Simulation summary

At the HISS level, Cu3AgCl4 (#121) shows an elastic modulus C13 of 39.90 GPa, an elastic modulus C33 of 48.37 GPa, an elastic modulus C44 of 11.42 GPa and a Poisson's ratio νH in the Hill approximation of 0.411.

At the PBEsol level, Y2CuTe (#160) shows an elastic modulus C13 of 57.98 GPa, an elastic modulus C33 of 98.14 GPa, an elastic modulus C44 of 43.46 GPa, a ħω_p (directional average) of 3.056 eV, a Drude plasma frequency for light polarized in the basal plane of 2.955 eV and a c-axis unscreened plasma energy of 3.249 eV.

At the optB88-vdW level, Ca2BiI (R-3m) shows an elastic modulus C13 of 15.77 GPa, an elastic modulus C33 of 40.30 GPa, an elastic modulus C44 of 15.58 GPa, a Poisson's ratio νH in the Hill approximation of 0.249, a speed of sound (longitudinal, polycrystalline) of 3.168 km/s and a polycrystalline shear wave velocity of 1.832 km/s.

According to HSE06, Hg2SnGeP4 (#82) has an elastic modulus C13 of 55.55 GPa, an elastic modulus C33 of 103.1 GPa, an elastic modulus C44 of 51.14 GPa, a Poisson's ratio νH in the Hill approximation of 0.273, a speed of sound (longitudinal, polycrystalline) of 4.433 km/s and a polycrystalline shear wave velocity of 2.479 km/s.

At the HSE06 level, TaNi (#129) shows an elastic modulus C13 of 173.7 GPa, an elastic modulus C33 of 347.6 GPa, an elastic modulus C44 of 113.3 GPa, a Poisson's ratio νH in the Hill approximation of 0.315, a speed of sound (longitudinal, polycrystalline) of 5.067 km/s and a polycrystalline shear wave velocity of 2.635 km/s.

At the PBEsol level, D022 WNi3 shows an elastic modulus C13 of 216.7 GPa, an elastic modulus C33 of 388.3 GPa, an elastic modulus C44 of 160.1 GPa, a ħω_p (directional average) of 4.257 eV, a Drude plasma frequency for light polarized in the basal plane of 4.878 eV and a c-axis unscreened plasma energy of 2.605 eV.

According to r2SCAN, W3Ta (#123) has an elastic modulus C13 of 191.5 GPa, an elastic modulus C33 of 488.3 GPa, an elastic modulus C44 of 115.7 GPa, a Poisson's ratio νH in the Hill approximation of 0.309, a speed of sound (longitudinal, polycrystalline) of 4.979 km/s and a polycrystalline shear wave velocity of 2.617 km/s.

At the PBEsol level, ScInAlN3 (#156) shows an elastic modulus C13 of 99.46 GPa, an elastic modulus C33 of 438.9 GPa, an elastic modulus C44 of 113.1 GPa, a Poisson's ratio νH in the Hill approximation of 0.248, a speed of sound (longitudinal, polycrystalline) of 8.058 km/s and a polycrystalline shear wave velocity of 4.663 km/s.

At the SOGGA level, NbW3 (#123) shows an elastic modulus C13 of 190.6 GPa, an elastic modulus C33 of 486.2 GPa, an elastic modulus C44 of 123.1 GPa, a Poisson's ratio νH in the Hill approximation of 0.302, a speed of sound (longitudinal, polycrystalline) of 5.292 km/s and a polycrystalline shear wave velocity of 2.817 km/s.

At the PBEsol level, In3Al4As7 (#160) shows an elastic modulus C13 of 35.45 GPa, an elastic modulus C33 of 123.8 GPa, an elastic modulus C44 of 28.98 GPa, a Poisson's ratio νH in the Hill approximation of 0.280, a Vickers hardness (empirical model) of 4.992 GPa and a speed of sound (longitudinal, polycrystalline) of 4.836 km/s.

According to PBEsol, TiAuIn2 (#123) has an elastic modulus C13 of 87.37 GPa, an elastic modulus C33 of 164.3 GPa, an elastic modulus C44 of 53.83 GPa, a ħω_p (directional average) of 4.072 eV, a Drude plasma frequency for light polarized in the basal plane of 3.895 eV and a c-axis unscreened plasma energy of 4.404 eV.

At the PBEsol level, In3Ga2Al2P7 (#160) shows an elastic modulus C13 of 41.66 GPa, an elastic modulus C33 of 150.2 GPa, an elastic modulus C44 of 35.08 GPa, a Poisson's ratio νH in the Hill approximation of 0.276, a Vickers hardness (empirical model) of 6.039 GPa and a speed of sound (longitudinal, polycrystalline) of 5.690 km/s.

At the PBEsol level, Be3Cd5S8 (#160) shows an elastic modulus C13 of 49.65 GPa, an elastic modulus C33 of 149.5 GPa, an elastic modulus C44 of 19.69 GPa, a Poisson's ratio νH in the Hill approximation of 0.350, a speed of sound (longitudinal, polycrystalline) of 4.752 km/s and a polycrystalline shear wave velocity of 2.283 km/s.

At the BEEF-vdW level, CsMgAs (#129) shows an elastic modulus C13 of 9.48 GPa, an elastic modulus C33 of 15.51 GPa, an elastic modulus C44 of 10.36 GPa, a Poisson's ratio νH in the Hill approximation of 0.181, a speed of sound (longitudinal, polycrystalline) of 2.978 km/s and a polycrystalline shear wave velocity of 1.859 km/s.

At the HSE06 level, LaCoNiP2 (#119) shows an elastic modulus C13 of 76.61 GPa, an elastic modulus C33 of 120.5 GPa, an elastic modulus C44 of 69.33 GPa, a maximum atom-resolved spin moment of 1.756 μB, a Poisson's ratio νH in the Hill approximation of 0.236 and a speed of sound (longitudinal, polycrystalline) of 5.446 km/s.

At the PBEsol level, HfGeO4 (#113) shows an elastic modulus C13 of 152.8 GPa, an elastic modulus C33 of 470.7 GPa, an elastic modulus C44 of 114.5 GPa, a Poisson's ratio νH in the Hill approximation of 0.279, a speed of sound (longitudinal, polycrystalline) of 6.814 km/s and a polycrystalline shear wave velocity of 3.774 km/s.